{"formula": "CsTbSe2", "sg": "P63/mmc", "xc": "DFT (PBE)", "energy of formation [eV/atom]": -1.74}
{"formula": "rhombohedral Mn2Ca3N2F4", "sg": "No. 166", "xc": "r2SCAN meta-GGA", "largest atomic moment [μB]": 3.53, "magnetisation [T]": 0.00, "lead of parallel spins over the best other order [meV per magnetic atom]": -574}
{"formula": "trigonal CuAgF6", "sg": "No. 149", "xc": "r2SCAN meta-GGA", "net moment [μB/atom]": 0.00}
{"formula": "cubic Co2MnNb", "sg": "No. 225", "case": "double counting: fixed, kelvin: 1200", "xc": "PBEsol+DMFT at 1200 K with a fixed double counting", "magnetic ions' share of the states at the poorer edge of the gap by DMFT, taken as 0 if there is no gap or a wide band sets it [%]": 0.0}
{"formula": "Rb2NiMnCl6", "sg": "P4/mmm", "case": "element: Ni", "xc": "PBEsol+U+V (U and V by linear response)", "largest moment of an atom by PBEsol+U+V [μB]": 4.43}
{"formula": "K2Dy4Cu4S9", "sg": "C2/m", "xc": "DFT (PBE)", "remark": "4f levels left out", "calculated least direct gap [eV]": 1.03}
{"formula": "C1b NiMnSb", "xc": "r2SCAN+rVV10", "net moment [μB/atom]": 1.35, "experiment": "saturation moment per atom 1.31 μB (cubic, low temperature)"}
{"formula": "triclinic BiB2AsO6", "sg": "No. 1", "xc": "HSE06 hybrid DFT", "volume [Å³/atom]": 13.3}
{"formula": "tetragonal Al2Pt2Y", "sg": "No. 129", "xc": "DFT (PBE)", "net moment [μB/atom]": 0.00}
{"formula": "Na2RuSbO6", "sg": "R-3", "xc": "r2SCAN meta-GGA", "density [g/cm³]": 4.80, "cohesive energy [eV/atom]": 4.40}
{"formula": "tetragonal ZrCdCu2Te4", "sg": "No. 111", "xc": "r2SCAN meta-GGA", "volume [Å³/atom]": 30.3}
{"formula": "CrWN2", "sg": "Amm2", "xc": "r2SCAN meta-GGA", "volume [Å³/atom]": 10.2}
{"formula": "hexagonal CdEuSi", "sg": "No. 194", "xc": "r2SCAN meta-GGA", "bulk modulus [GPa]": 48}
{"formula": "orthorhombic Co4MnLa", "sg": "No. 65", "xc": "DFT (PBE)", "volume [Å³/atom]": 15.2}
{"formula": "triclinic YGdI5Br", "sg": "No. 1", "xc": "r2SCAN+rVV10", "density [g/cm³]": 4.80, "energy above competing phases [meV/atom]": 8, "cohesive energy [eV/atom]": 3.86}
{"formula": "orthorhombic Al3GaN4", "sg": "No. 31", "xc": "r2SCAN meta-GGA", "volume [Å³/atom]": 10.6}